DFT results

Crystal, Space group, System, Theory, Remark, Result
cubic cadmium(II) sulfide, F4̄3m, "Rh on the Cd site (Rh_Cd), in the growth that favours it most, with chemical potentials relative to the elements of -0.25 eV for Rh and -0.72 eV for Cd", r2SCAN with HSE06 band edges, the defect may not keep this charge in a larger cell; an unsure finite-size correction; not checked against measurements, formation energy with Fermi level at valence band top (charge +3) 0.91 eV
magnesium aluminium oxide spinel, Fd3̄m, "Pt interstitial (Ptᵢ), in the growth that favours it most, with chemical potentials relative to the elements of 0 eV for Pt", r2SCAN with HSE06 band edges, a lower state may be missing; not checked against measurements, formation energy with Fermi level at valence band top (charge +2) 1.82 eV; formation energy with Fermi level at valence band top (charge +1) 4.80 eV; formation energy with Fermi level at valence band top (charge 0) 8.30 eV; formation energy with Fermi level at valence band top (charge -1) 14.69 eV; formation energy with Fermi level in mid gap 8.30 eV
ordered Mg₀.₇₅Cd₀.₂₅Te, P4̄3m, "Na interstitial (Naᵢ), an ordered alloy, in the growth that favours it most, with chemical potentials relative to the elements of -1.2 eV for Na", r2SCAN+rVV10 with HSE06 band edges, a lower state may be missing; not checked against measurements, formation energy with Fermi level at valence band top (charge +1) -0.87 eV; formation energy with Fermi level in mid gap 0.50 eV
stibnite antimony(III) sulfide, Pnma, "P on the S site (P_S), on the 4c site with 3 Sb neighbours at a mean 2.72 Å, in the growth that favours it most, with chemical potentials relative to the elements of 0 eV for P and -0.53 eV for S", r2SCAN+rVV10 with HSE06 band edges, not checked against measurements, formation energy with Fermi level at valence band top (charge +4) -1.60 eV; formation energy with Fermi level at valence band top (charge +3) -0.79 eV; formation energy with Fermi level at valence band top (charge +2) 0.49 eV; formation energy with Fermi level at valence band top (charge +1) 0.51 eV; formation energy with Fermi level at valence band top (charge 0) 1.54 eV; formation energy with Fermi level at valence band top (charge -1) 1.60 eV
α-MoO3, Pnma, "interstitial Ar, in the growth that favours it most, with chemical potentials relative to the elements of 0 eV for Ar", r2SCAN+rVV10 with HSE06 band edges, a lower state may be missing; not converged with the cell's size; the defect may not keep this charge in a larger cell; not checked against measurements, formation energy with Fermi level at valence band top (charge -1) 6.79 eV; formation energy with Fermi level at valence band top (charge -2) 10.28 eV
alpha-tellurium(IV) oxide, P4₁2₁2, "Rh on the Te site (Rh_Te), in the growth that favours it most, with chemical potentials relative to the elements of -0.32 eV for Rh and -0.61 eV for Te", r2SCAN with HSE06 band edges, an unsure finite-size correction; not checked against measurements, formation energy with Fermi level at valence band top (charge -5) 16.54 eV
ferroelectric lithium metatantalate, -, "Rh on the Li site (Rh_Li), in the growth that favours it most, with chemical potentials relative to the elements of 0 eV for Rh and -3.09 eV for Li", r2SCAN with HSE06 band edges, not checked against measurements, formation energy with Fermi level at valence band top (charge -2) 11.04 eV; formation energy with Fermi level in mid gap 0.12 eV
ordered In₀.₂₅Al₀.₇₅As, P4̄3m, "Ir on the In site (Ir_In), an ordered alloy, in the growth that favours it most, with chemical potentials relative to the elements of -1.11 eV for Ir and -0.49 eV for In", r2SCAN with HSE06 band edges, not checked against measurements, formation energy with Fermi level at valence band top (charge +2) 2.05 eV; formation energy with Fermi level at valence band top (charge +1) 2.35 eV; formation energy with Fermi level at valence band top (charge 0) 3.22 eV; formation energy with Fermi level at valence band top (charge -1) 4.43 eV; formation energy with Fermi level at valence band top (charge -2) 6.60 eV; formation energy with Fermi level at valence band top (charge -3) 8.74 eV
silicon carbodiimide nitride (Si₂CN₄), Aea2, "Mo on the Si site (Mo_Si), with chemical potentials relative to the elements of -1.71 eV for Mo and -2.98 eV for Si", r2SCAN with HSE06 band edges, the host itself is unstable; the chemical potentials are unsure; not checked against measurements, formation energy with Fermi level at valence band top (charge +2) -0.37 eV; formation energy with Fermi level at valence band top (charge +1) 0.63 eV; formation energy with Fermi level at valence band top (charge 0) 2.83 eV; formation energy with Fermi level at valence band top (charge -1) 6.67 eV; formation energy with Fermi level at valence band top (charge -2) 11.54 eV; formation energy with Fermi level in mid gap 2.83 eV
ordered Ga₀.₂₅Al₀.₇₅P, P4̄3m, "H on the P site (H_P), an ordered alloy, in the growth that favours it most, with chemical potentials relative to the elements of -0.71 eV for H and -1.05 eV for P", r2SCAN with HSE06 band edges, not checked against measurements, formation energy with Fermi level at valence band top (charge +2) 1.32 eV; formation energy with Fermi level at valence band top (charge +1) 2.48 eV; formation energy with Fermi level at valence band top (charge 0) 3.41 eV; formation energy with Fermi level at valence band top (charge -1) 5.54 eV; formation energy with Fermi level at valence band top (charge -2) 7.82 eV; formation energy with Fermi level in mid gap 3.41 eV
ordered Ga₀.₁₂₅Al₀.₈₇₅N, Cm, "Pt interstitial (Ptᵢ), an ordered alloy, in the growth that favours it most, with chemical potentials relative to the elements of -1.36 eV for Pt", r2SCAN with HSE06 band edges, a lower state may be missing; not checked against measurements, formation energy with Fermi level at valence band top (charge +1) 7.12 eV; formation energy with Fermi level at valence band top (charge -1) 13.47 eV; formation energy with Fermi level at valence band top (charge -2) 18.19 eV; formation energy with Fermi level at valence band top (charge -3) 24.05 eV
HfO2, Pca21, "interstitial Fe, in the growth that favours it most, with chemical potentials relative to the elements of 0 eV for Fe", r2SCAN with HSE06 band edges, a lower state may be missing; not checked against measurements, formation energy with Fermi level at valence band top (charge -2) 14.85 eV; formation energy with Fermi level in mid gap 3.65 eV
2H-tungsten(IV) selenide, -, "Ti interstitial (Tiᵢ), with the pure elements as reservoirs", HSE06, a lower state may be missing; a hybrid suits this metal reservoir poorly; not checked against measurements, formation energy with Fermi level at valence band top (charge +2) 0.10 eV
bromellite (beryllium monoxide), -, "Pd interstitial (Pdᵢ), with the pure elements as reservoirs", HSE06, a lower state may be missing; a hybrid suits this metal reservoir poorly; not checked against measurements, formation energy with Fermi level at valence band top (charge 0) 10.31 eV; formation energy with Fermi level at valence band top (charge -2) 25.05 eV; formation energy with Fermi level at valence band top (charge -4) 43.07 eV
2H-molybdenum(IV) selenide, P6₃/mmc, "K interstitial (Kᵢ), in the growth that favours it most, with chemical potentials relative to the elements of -1.52 eV for K", r2SCAN+rVV10 with HSE06 band edges + a hydrogenic model with r2SCAN's band mass, a lower state may be missing; not converged with the cell's size; not checked against measurements, formation energy with Fermi level at valence band top (charge 0) 3.06 eV
rhombohedral bismuth triselenide, R3̄m, "H interstitial (Hᵢ), in the growth that favours it most, with chemical potentials relative to the elements of -0.71 eV for H", r2SCAN+rVV10 with HSE06 band edges, a lower state may be missing; not checked against measurements, formation energy with Fermi level at valence band top (charge +1) 0.71 eV; formation energy with Fermi level at valence band top (charge -1) 2.56 eV; formation energy with Fermi level in mid gap 1.12 eV
orthorhombic perovskite lead zirconium oxide, Pbam, "N interstitial (Nᵢ), in the growth that favours it most, with chemical potentials relative to the elements of -1.03 eV for N", r2SCAN with HSE06 band edges, a lower state may be missing; the guest may have taken a host atom's site; not checked against measurements, formation energy with Fermi level at valence band top (charge -3) 10.98 eV
tausonite (strontium titanium oxide), -, "Re on the Sr site (Re_Sr), with the pure elements as reservoirs", HSE06, an unsure finite-size correction; a hybrid suits this metal reservoir poorly; not checked against measurements, formation energy with Fermi level at valence band top (charge +5) -4.29 eV
ordered In₀.₅Al₀.₅P, P4̄m2, "Si on the P site (Si_P), in the growth that favours it most, with chemical potentials relative to the elements of 0 eV for Si and -0.76 eV for P", r2SCAN with HSE06 band edges, not checked against measurements, formation energy with Fermi level at valence band top (charge 0) 1.64 eV; formation energy with Fermi level at valence band top (charge -1) 2.35 eV; formation energy with Fermi level in mid gap 1.21 eV
rutile germanium oxide, P4₂/mnm, "Ru on the Ge site (Ru_Ge), in the growth that favours it most, with chemical potentials relative to the elements of 0 eV for Ru and -1.86 eV for Ge", r2SCAN with HSE06 band edges, not checked against measurements, formation energy with Fermi level at valence band top (charge +2) -1.32 eV; formation energy with Fermi level at valence band top (charge +1) -0.92 eV; formation energy with Fermi level at valence band top (charge 0) 0.36 eV; formation energy with Fermi level at valence band top (charge -1) 3.60 eV; formation energy with Fermi level in mid gap 0.36 eV
Zn4SeS3, P-43m, "Ga on Zn's site, an ordered alloy, in the growth that favours it most, with chemical potentials relative to the elements of -0.45 eV for Ga and -0.77 eV for Zn", r2SCAN with HSE06 band edges, not checked against measurements, formation energy with Fermi level at valence band top (charge +1) -1.41 eV; formation energy with Fermi level at valence band top (charge -1) 4.18 eV; formation energy with Fermi level in mid gap 0.11 eV
Al₇BN₈, Cm, "Sc on the Al site (Sc_Al), an ordered alloy, on the 4b site with 4 N neighbours at a mean 1.90 Å, in the growth that favours it most, with chemical potentials relative to the elements of -3.33 eV for Sc and -2.23 eV for Al", r2SCAN with HSE06 band edges, the host itself is unstable; the chemical potentials are unsure; an unsure finite-size correction; not checked against measurements, formation energy with Fermi level at valence band top (charge -4) 21.36 eV
cristobalite-like germanium(IV) selenide, I4̄2d, "Pb on the Ge site (Pb_Ge), in the growth that favours it most, with chemical potentials relative to the elements of -1.36 eV for Pb and -0.9 eV for Ge", r2SCAN+rVV10 with HSE06 band edges, not checked against measurements, formation energy with Fermi level at valence band top (charge +2) 1.41 eV; formation energy with Fermi level at valence band top (charge +1) 1.58 eV; formation energy with Fermi level at valence band top (charge 0) 1.18 eV; formation energy with Fermi level at valence band top (charge -1) 2.75 eV; formation energy with Fermi level at valence band top (charge -2) 4.31 eV; formation energy with Fermi level in mid gap 1.18 eV
zinc-blende InSb, F-43m, "interstitial Ar, in the growth that favours it most, with chemical potentials relative to the elements of 0 eV for Ar", r2SCAN+rVV10 with HSE06 band edges, an unsure finite-size correction; a lower state may be missing; not checked against measurements, formation energy with Fermi level at valence band top (charge 0) 2.06 eV; formation energy with Fermi level in mid gap 2.06 eV
ordered AlSb₀.₁₂₅As₀.₈₇₅, F4̄3m, "O on the Sb site (O_Sb), an ordered alloy, in the growth that favours it most, with chemical potentials relative to the elements of -5.51 eV for O and -0.54 eV for Sb", r2SCAN with HSE06 band edges, not checked against measurements, formation energy with Fermi level at valence band top (charge +1) 1.47 eV; formation energy with Fermi level at valence band top (charge -1) 3.92 eV
tungstic oxide (WO₃), P2₁/c, "Mn interstitial (Mnᵢ), in the growth that favours it most, with chemical potentials relative to the elements of -2.4 eV for Mn", r2SCAN with HSE06 band edges, a lower state may be missing; not checked against measurements, formation energy with Fermi level at valence band top (charge +6) -9.65 eV; formation energy with Fermi level at valence band top (charge +4) -8.76 eV; formation energy with Fermi level at valence band top (charge +3) -6.99 eV; formation energy with Fermi level at valence band top (charge +2) -5.17 eV; formation energy with Fermi level in mid gap -2.55 eV
ferroelectric lithium metaniobate, -, "Re on the Li site (Re_Li), in the growth that favours it most, with chemical potentials relative to the elements of 0 eV for Re and -2.56 eV for Li", r2SCAN with HSE06 band edges, an unsure finite-size correction; not checked against measurements, formation energy with Fermi level at valence band top (charge +6) -15.81 eV; formation energy with Fermi level at valence band top (charge +5) -13.77 eV
cubic gallium(III) antimonide, -, "Co interstitial (Coᵢ), in the growth that favours it most, with chemical potentials relative to the elements of -0.16 eV for Co", r2SCAN+rVV10 with HSE06 band edges, an unsure finite-size correction; a lower state may be missing; not checked against measurements, formation energy with Fermi level at valence band top (charge +1) 1.59 eV; formation energy with Fermi level at valence band top (charge 0) 2.41 eV; formation energy with Fermi level at valence band top (charge -1) 3.69 eV; formation energy with Fermi level at valence band top (charge -2) 5.04 eV; formation energy with Fermi level in mid gap 2.03 eV
YAl3N4, Cm, "Au on Al's site, an ordered alloy, on the 2a site with 4 N neighbours at a mean 1.96 Å, in the growth that favours it most, with chemical potentials relative to the elements of -0.05 eV for Au and -2.23 eV for Al", r2SCAN with HSE06 band edges, the host itself is unstable; the chemical potentials are unsure; an unsure finite-size correction; not checked against measurements, formation energy with Fermi level at valence band top (charge +4) 1.96 eV; formation energy with Fermi level at valence band top (charge +3) 2.22 eV; formation energy with Fermi level at valence band top (charge -4) 15.15 eV
monoclinic arsenic(III) selenide, -, "Ar interstitial (Arᵢ), with the pure elements as reservoirs", HSE06, a lower state may be missing; the guest may have taken a host atom's site; not checked against measurements, formation energy with Fermi level at valence band top (charge +2) 1.34 eV
3C-carborundum, F4̄3m, "Mn interstitial (Mnᵢ), with the pure elements as reservoirs", HSE06, a lower state may be missing; a hybrid suits this metal reservoir poorly; not checked against measurements, formation energy with Fermi level at valence band top (charge 0) 5.61 eV
tetraboron carbide (B₄C), Cm, "Cl interstitial (Clᵢ), in the growth that favours it most, with chemical potentials relative to the elements of -1.44 eV for Cl", r2SCAN with HSE06 band edges, a lower state may be missing; not checked against measurements, formation energy with Fermi level at valence band top (charge +1) 6.80 eV; formation energy with Fermi level in mid gap 8.70 eV